Computed values

## TiN(111), with a full layer of F in the places of the next N versus amorphous Si3N4 with 4.3 NH2 and 4.3 NH per nm², initial uptake of MoF6 with no inhibitor, precursor at 10 Pa
transition-state theory on optB88-vdW//r2SCAN+rVV10 (no better than guessing on published processes) results
remark: r2SCAN+rVV10 missed its lab check on sticking probabilities; first steps on ideal surfaces, not a film's selectivity; one patch of a glass that a learned potential made; the slab has a lower form; this approach missed its lab check on selectivity
log10 of the uptake rate on F-covered TiN over that on Si3N4 (250 °C): 0.5